DFT results

At the RPBE + dilute-defect thermodynamics level, an aluminum monovacancy in tetragonal vanadium trialuminide [I4/mmm] (D0_22 structure, Wyckoff multiplicity 4, site symmetry -4m2) (remark: the same calculation in r2SCAN missed its lab check on diffusion in compounds) shows an Arrhenius formation energy at 300 °C at exact stoichiometry of 1.87 eV, an E_f^eff (300 °C, 0.2 at.% excess Al) of 2.26 eV and an E_f^eff (300 °C, 0.2 at.% excess V) of 1.58 eV.

At the transition-state theory on ωB97M(2)//PBE0-D3(BJ) level, the gas-phase reaction B(OiPr)3 + H2S → B(OiPr)2(SH) + iPrOH (remark: not checked against measurements; the barrier from the reactants' complex may be much higher) shows a base-10 logarithm of the per-molecule reaction rate in s⁻¹ at 200 °C and p(co-reactant) = 100 Pa of -11.1, a base-10 logarithm of the per-molecule reaction rate in s⁻¹ at 300 °C and p(co-reactant) = 100 Pa of -8.8 and a base-10 logarithm of the per-molecule reaction rate in s⁻¹ at 400 °C and p(co-reactant) = 100 Pa of -7.1.